DFT results

Task: estimate the DFT (r2SCAN) result for Ba4Pt3O9 [P1, #1].
Answer: me* (5° from a*) 2.5 m_0, me* at 6° from c 7.0 m_0 and conduction-band effective mass 7° off the ac-plane normal 16 m_0

Q: What does r2SCAN+rVV10 give for CuPt2F12 [P-1]?
A: The elastic stiffness constant C44 is 20.3 GPa, the elastic stiffness constant C55 is 21.0 GPa, the elastic stiffness constant C66 is 22.3 GPa, the elastic stiffness constant C14 is -4.8 GPa, the elastic stiffness constant C15 is -3.4 GPa and the elastic stiffness constant C16 is 1.9 GPa.